Calculated properties

At the r2SCAN meta-GGA level, a (11-20)-oriented surface of CoPt3Ni3 [R3m] (4.0 Å thick layer) shows a density of electronic states g(E) within roughly 0.2 eV on either side of the Fermi level of 0.979 states/eV per atom, a spin polarisation in the vicinity of the Fermi level of -65.96 % and a highest spin moment of any atom of 2.172 μB.
According to r2SCAN+D3(BJ), the (11-20) surface of ZrTa2NbN4 [P-6m2] (4.5 Å film) has a WF of 4.02 eV.
According to vdW-DF-cx, a neutral Fe vacancy in Ti2FeIr [P4/mmm] (32-atom cell, from the pure elements) (remark: doubtful: it includes the strain energy of another functional's geometry) has an E_f of 1.38 eV.
At the r2SCAN+rVV10 level, manganese incorporated on the zinc sublattice (Mn_Zn) (site 3 of 4) in Cd3Zn4O7 [Cm] (on 1 of 12 sublattice sites) shows a calculated largest eigenvalue gap in the neighborhood of the Fermi level of 0.218 eV and a calculated energy of the lowest unoccupied state relative to the highest occupied state of 0.000 eV.
At the r2SCAN+SOC level, Ge substituting for Ti in cubic TiS2 [Fd-3m] (1 in 16) shows an energy of substitution of 4.24 eV.
At the r2SCAN meta-GGA level, a (11-20)-oriented surface of PtNi3 [R-3m] (7.8 Å thick layer) shows a WF of 4.50 eV.
According to DFT-LDA, a (100)-oriented surface of CaTiIr2Ge [I-4m2] (4.0 Å thick layer) (remark: doubtful: it includes the strain energy of another functional's geometry) has an E_surf of 1.62 J/m².
At the r2SCAN meta-GGA level, ScNb2Si2 [P4/mbm] shows a density of electronic states g(E) within roughly 0.2 eV on either side of the Fermi level of 0.417 states/eV per atom.
According to HSE06+D3(BJ), a freestanding sheet of PdSnSe3 [P2_1/m] (1-layer-thick film) has a WF of 5.21 eV.
According to AM05, sulfur incorporated on the oxygen sublattice (S_O) (site 4 of 9) in YZr4O9 [P1] (with 5.56% sulfur) (remark: doubtful: the average over energy may be far from the value at the Fermi level itself, and can even change the other way) has a density of electronic states g(E) within roughly 0.4 eV on either side of the Fermi level of 0.239 states/eV per atom.
At the HSE06 hybrid DFT level, Sb substituting for Sn (8-fold site) in Ni6Cu4Sn3Bi [Cm] (1 in 9) shows a density of electronic states g(E) within roughly 0.4 eV on either side of the Fermi level of 0.314 states/eV per atom.
According to HSE06 hybrid DFT, MgZn2HgSe2Te2 [Pm] has an electron band mass of 0.11 m₀.
According to PET-OMat-S (machine-learned potential), a neutral V vacancy in Ag2AuVS4 [I-42m] (32-atom cell, from the pure elements) has an E_f of 4.82 eV.
At the mBEEF level, phosphorus incorporated on the arsenic sublattice (P_As) (site 2 of 2) in Y4SiAs2Se [I-4m2] (on 1 of 8 sublattice sites) shows a density of electronic states g(E) within roughly 0.4 eV on either side of the Fermi level of 0.134 states/eV per atom.
At the r2SCAN+rVV10 level, a neutral W-on-Te antisite (site 2 of 2) in W2MoSe2Te4 [P-6m2] (36-atom cell) shows a calculated largest eigenvalue gap in the neighborhood of the Fermi level of 0.206 eV.
At the r2SCAN meta-GGA level, a neutral Al-on-Pt antisite in Y4PtAl3 [Pmm2] (32-atom cell) shows a density of electronic states g(E) within roughly 0.4 eV on either side of the Fermi level of 0.778 states/eV per atom.
According to LDA (VWN), V4MnMo3 [Im-3m] (remark: doubtful: it includes the strain energy of another functional's geometry) has an alloy formation enthalpy from the Pm-3m parent compounds VMo and VMn of 38.34 meV per atom.
According to HSE12s, Au2AgZn [P4/mmm] has a calculated electronic band gap of 0.00 eV.
According to B3LYP, neutral gallium on the ruthenium site (Ga_Ru) in RuGaF6 [R-3] (32 atoms/cell) (remark: doubtful) has a calculated largest eigenvalue gap in the neighborhood of the Fermi level of 2.869 eV.
According to DFT-LDA, a (001)-oriented surface of CoNi4 [I4/m] (5.2 Å thick layer) has a calculated electronic band gap of 0.00 eV.
According to GGA-PBEsol, a (010)-oriented surface of PuOsB4 [Cmmm] (9.4 Å thick layer) (remark: not the ground state) has an E_surf of 2.95 J/m².
At the r2SCAN+rVV10 level, a neutral strontium vacancy (V_Sr) (16-fold site) in Sr3Zn2Al7 [C2/m] (relative to the pure elements, supercell of 36 atoms) (remark: doubtful: it includes the strain energy of another functional's geometry) shows an E_f of 2.24 eV.
According to DFT-LDA, Sn3GeO4 [P1] (remark: doubtful: it includes the strain energy of another functional's geometry) has an alloy formation enthalpy from the Pca21 parent compounds GeO and SnO of -6.786 meV per atom.
At the PET-OMat-S (machine-learned potential) level, PtPdV6SiGe3 [Pm] shows a ΔE_f of -0.32 eV atom⁻¹.